DFT results

Within DFT-HSE06, a (110)-oriented CuLaMgZn surface (space group F-43m) (thickness t = 12.2 Å) (remark: doubtful: it includes the strain energy of another functional's geometry) is found to have a surface energy of 0.97 J/m2.

Al4CuEu2Ni (space group Pm) was studied in DFT-PBEsol, where its density of states within about 0.4 eV of the Fermi level equals 2.030 states/eV per atom, its spin polarisation near the Fermi level equals 75.86 % and its largest spin moment on one atom equals 6.724 μB.